First-principles data

When a C atom (bonded to H, O and C, and to Ru of the surface) of intact adsorbed benzaldehyde on bare Ru(0001) (coverage 0.99 per nm²) is calculated with r2SCAN ΔSCF on r2SCAN+rVV10 geometries (remark: not checked against measurements), the core-level C 1s binding-energy shift (relative to C bonded to H, O and C in gaseous benzaldehyde, after adding the adsorbate-free surface's work function) is -2.95 eV, the initial-state part of the C 1s shift (relative to C bonded to H, O and C in gaseous benzaldehyde, after adding the adsorbate-free surface's work function) is 0.44 eV and the final-state (screening) part of the C 1s shift (relative to C bonded to H, O and C in gaseous benzaldehyde, after adding the adsorbate-free surface's work function) is -3.39 eV.